DFT results

harmonic free energies on optB88-vdW//rev-vdW-DF2 run on NH₃-covered W(110), 1.14 nm² cell (remark: rough, and ignores reactions) finished: equilibrium surface density of the adlayer, 200 °C, 10 Pa NH₃ = 0.9 per nm², equilibrium surface density of the adlayer, 300 °C, 10 Pa NH₃ = 0.0 per nm², equilibrium surface density of the adlayer, 400 °C, 10 Pa NH₃ = 0.0 per nm²
PBE0-D3(BJ)/SMD//B3LYP-D4 run on HF-mediated Si–O bond hydrolysis in SiF₃–OSiH₃ (SiO₂ cluster model) in water, 3 further explicit waters, etchant at 1 mol/L, associative path (remark: this method missed its lab check; in ωB97M-V/SMD it lies below a neighboring minimum, so is no barrier from that side) finished: Gibbs free energy of TS3 (2 H transfers) relative to the separated reactants at 25 °C = 30.9 kJ/mol